HfF₄ (amorphous), ligand transfer F* + HBr → Br* + HF, which hands Br to a top Hf atom (originally bonded to 6 F), 1.39 nm² supercell by rev-vdW-DF2//r²SCAN+rVV10 (remark: r2SCAN+rVV10 missed its lab check on barriers; one site of one small amorphous model) => activation barrier (from the adsorbed state) 0.38 eV, transition-state energy (relative to the separated reactants) 0.01 eV, reverse barrier (from the adsorbed products) 0.17 eV, overall barrier (largest rise from any state to a later one, desorption included) 0.60 eV
β-ZrF₄ (1̄11) surface, ligand transfer F* + SiCl2(CH3)2 → Cl* + SiFCl(CH3)2, which hands Cl to a top Zr atom (originally bonded to 6 F), 1.80 nm² supercell by HSE06-D3(BJ)//r²SCAN+rVV10 (remark: r2SCAN+rVV10 missed its lab check on barriers; the barrier may be largely the molecule's release from another site) => activation barrier (from the adsorbed state) 1.06 eV, transition-state energy (relative to the separated reactants) 0.36 eV, reverse barrier (from the adsorbed products) 1.06 eV, overall barrier (largest rise from any state to a later one, desorption included) 1.06 eV
F-modified Si(100) (13.5 F nm⁻² added to the bare p(2×2) buckled-dimer reconstruction), one impact of a neutral 5 eV F atom, polar angle 0°, aim 0.1 Å from highest Si, trajectory clearing an F at 0.8 Å above the top by 1.30 Å and an F at 0.6 Å above the top by 1.50 Å, T_slab = 0 K by r²SCAN+rVV10 on r²SCAN geometries (remark: not checked against measurements; one trajectory, not a mean) => lasting energy change (of the relaxed slab holding the F and whatever left it, at rest, over the untouched slab and the free projectile) -3.68 eV
hydroxylated monoclinic ZrO2(-111), with 4.5 bridging OH per nm², F atom (bonded to Xe) of intact adsorbed XeF2, coverage 0.75 per nm² by r²SCAN ΔSCF on r²SCAN+rVV10 geometries (remark: its lab check passed, but had no case like this; at best metastable, as a reacted form is lower; less sure, as electrons probably drifted into a level that the hole pulls down) => core-level F 1s binding energy (from the vacuum level of the adsorbate-free surface, calibrated to one measured line) 689.89 eV
amorphous MgSiO3, reaction Mg-O + NH3 → Mg-NH2 + H-O of one molecule with one Mg-O bond, at one 1.88 Å bond picked for a low product, with the attacked Mg bonded to 4 O, and the leaving O to 1 Si and 2 Mg at angles of 118° and 119° to the bond by r²SCAN+rVV10 (remark: a learned potential made the glass; the attacked bond doesn't fully break) => calculated gap of the cell at Γ (at the transition state) 4.45 eV, calculated gap of the cell at Γ (in the product) 4.12 eV
V_O–2H complex near the HfO₂/GaN(0001) interface, depth 0.8 Å in a-HfO₂ from interface 1 with the Ga face (0001) of GaN by HISS (remark: one site in one model; one charge is only metastable; the passivant doesn't stay bonded at the defect; the same calculation in HSE06 missed its lab check) => transition level above valence band of GaN (+2/+1) 5.24 eV
polar Pca2₁ ZrO₂ containing Na on 6.25% of cation sites together with compensating O-site vacancies on 4.69% of O sites, fully relaxed (zero stress), one Zr₃₀Na₂O₆₁ SQS realization, single ferroelectric domain, Voigt axes 1 ∥ long lattice vector and 3 ∥ P counted from fluorite by r²SCAN+rVV10 (remark: not checked against measurements) => piezoelectric constant e33 -0.80 C/m², piezoelectric constant e31 -0.60 C/m², piezoelectric constant e32 -1.46 C/m², piezoelectric constant e15 0.06 C/m², piezoelectric constant e24 0.62 C/m²
4H-SiC, pair made of a scandium-for-silicon substitution and a beryllium-for-silicon substitution, 4H polytype, charge 0, spin 1/2, on the quasi-cubic site of Si and the quasi-cubic site of Si, about C1 symmetry, nucleus: Si with 4 C at 1.85 to 1.90 Å, 4.01 Å from the atom with the most spin, mean of 2 alike by PBEsol on HSE06 geometries => net spin on the atom (in its Voronoi cell) 0.007 electrons
[TeO₃]2- in aqueous media, trigonal-pyramidal geometry, singlet state by B3LYP-D4/C-PCM with no outer waters => bond length from Te to oxo 1.904 Å
pristine (0001) facet of β-phase Si₃N₄, surface Si atom (bonded to 3 N, and to I of the adsorbate; 0.4 Å below the adsorbate-free surface's top heavy atom; one of 2 alike) beside intact adsorbed SiH2I2, adsorption density 0.67 nm⁻² by r²SCAN on r²SCAN+rVV10 geometries (remark: the surface is metastable, as it has a lower form; at best metastable, as a reacted form is lower) => Bader charge of Si (ground state) 2.88 e, Bader charge of Si (with the core hole, counting its charge) 2.59 e, range of the initial-state Si 2p3/2 shifts over the like atoms (highest less lowest) 0.07 eV
rutile TiO2 (space group P42/mnm), Os on Ti's site, charge +1, spin 3/2, about D2h symmetry, nucleus: Ti with 6 O at 1.89 to 2.01 Å, 3.02 Å from the atom with the most spin, mean of 2 alike by r²SCAN on HSE06 geometries (remark: hardly checked against measurements for such a metal; in a test radical the isotropic part was over 25% off the all-electron value) => isotropic ⁴⁷Ti hyperfine coupling a -3.89 MHz, axial ⁴⁷Ti hyperfine coupling b (A∥ = a + 2b) -0.36 MHz
amorphous 1:3:6 indium-gallium-zinc oxide, 7 In atoms, pristine, quenched model 8 by r²SCAN with semicore states (remark: such values missed their lab check, which had only other elements; a learned potential made the glass) => mean size of the quadrupole coupling C_Q of ¹¹⁵In (over all) 242 MHz, mean size of the quadrupole coupling C_Q of ¹¹⁵In (over the 6 bonded to 5 O) 248 MHz
the aqueous cleavage of the Si-Si bond of SiHF2-SiH3 (a cluster model of silicon) by F⁻ with NH4⁺, 3 further explicit waters, etchant at 1 mol/L, its parts already together, associative path by ωB97M-V/C-PCM//B3LYP-D4 (remark: this method missed its lab check; the change with temperature is unreliable) => log10 of the Eyring rate per bond in s⁻¹ (80 °C, 1 mol/L of preassociated etchant) 1.5
zircon-type HfSiO₄, pair made of the hydrogen interstitial and an oxygen vacancy defect, charge -3, atom: Hf with 1 H at 1.87 Å, 6 O at 2.21 to 2.73 Å, 1 Si at 2.52 Å and 1 Hf at 3.05 Å, 1.5 Å from the defect by r²SCAN ΔSCF (remark: such values missed their lab check, which had only other elements; the frozen core may make Hf's shifts 10 to 20% too large) => core-level Hf 4f binding-energy shift (relative to the perfect crystal) -4.01 eV, initial-state part of the Hf 4f shift (relative to the perfect crystal) -3.20 eV, final-state (screening) part of the Hf 4f shift (relative to the perfect crystal) -0.81 eV
SnO₂ in the amorphous state, one Kr atom, at one cell's bottleneck, in a ring of 6 Sn and 6 O atoms, centred 1.59 Å from the nearest atom of the undisturbed glass, closest contact Kr to O 2.48 Å by r²SCAN+rVV10 (remark: a learned potential made the glass; bonds of the glass change; a lower path may be missing) => length of the hop over the barrier 3.0 Å, largest net move of an atom of the glass in the hop over the barrier 1.6 Å, barrier of that single hop from its shallower side (at coarser settings) 0.62 eV, barrier of that single hop from its deeper side (at coarser settings) 2.98 eV
Ta₂AlC (space group #194), germanium-for-carbon substitution by r2SCAN (remark: not checked against measurements) => solution energy (against bulk Ge and diamond) 5.15 eV